[RPBE + transition-state theory with r2SCAN vibrations] single Rh vacancy on RhSi(100) (B20 phase, Rh/Si termination), ideal cut, lowest-energy termination (remark: the same calculation in r2SCAN missed its lab check on pure metals' adatoms): log₁₀ defect diffusivity (cm²/s) at 300 °C along the slower of two perpendicular in-plane axes = -18.6, log10 of the smaller surface mass-transport diffusivity δD (cm³/s) of two orthogonal in-plane directions, at 100 °C for a crystal of stoichiometric composition = -48.7, log10 of the smaller surface mass-transport diffusivity δD (cm³/s) of two orthogonal in-plane directions, at 300 °C for a crystal of stoichiometric composition = -34.6, log10 of the smaller surface mass-transport diffusivity δD (cm³/s) of two orthogonal in-plane directions, at 400 °C for a crystal of stoichiometric composition = -30.7
[r2SCAN+rVV10] zinc blende AlN with Zn on 4.17% of the cation sites and Ta on 2.08% of the cation sites, stress-free, one quasi-random Al45Zn2TaN48 cell: volume per cation site = 21.08 Å3